Compound, Space group, Theory, Theoretical Eg [eV]
Mg3VS4, P-6m2, r2SCAN+rVV10, 1.8